Computed values

Crystal  Space group  System  Method  Theoretical band gap [eV]  observed
LaP7  P21/c  -  HSE06  1.41  -
Ta2Mo2O11  No. 166  -  DD-r2SCANH with spin-orbit coupling  4.91  -
Bi16Ti15SnO56  P-1  -  HSE06  3.78  -
Ca8Zn7SnO16  No. 8  -  DD-r2SCANH with spin-orbit coupling  2.94  -
ZrSe2  No. 166  -  r2SCAN+rVV10  0.67  ZrSe2 (C6 (CdI2 type), P-3m1): optical gap 1.2 eV (298 K)
Sc3HfIr4  No. 123  -  r2SCAN  0.00  -
BiInO2  No. 166  -  HSE06  0.00  -
Hf2Sn2C  No. 164  -  r2SCAN  0.00  -
Cs2V5O13  No. 107  -  r2SCAN+U  1.46  -
Ca4NF5  No. 10  -  HSE06  3.63  -
CuCdGaS3  Cm  -  an optimally tuned hybrid with spin-orbit coupling  1.67  -
TaRh2  No. 62  -  r2SCAN  0.00  -
CaMg4Hg3Si8P16  No. 82  -  r2SCANh  2.18  -
SnH3CPO3  No. 14  -  HSE06  4.90  -
In3GaO6  R-3  -  G0W0 with spin-orbit coupling  3.30  -
Co4Ta2O9  P-3c1  -  HSE06  3.63  -
C15 HfCr2  -  no spin  r2SCAN  0.00  -
Pb2Bi2Se5  No. 164  -  HSE06+D3  0.71  -
Na2AuBi  No. 63  -  HSE06  0.65  -
CuMg2AlSe4  No. 121  -  HSE06  2.76  -
GdNb2O6  P-1  -  HSE06  1.42  -
BeCdSn2P4  No. 82  -  r2SCANh  1.68  -
ordered Cu2Hg0.5Zn0.5SiS4  No. 111  -  r2SCAN  1.09  -
AlTaO4  No. 65  -  HSE06  3.55  -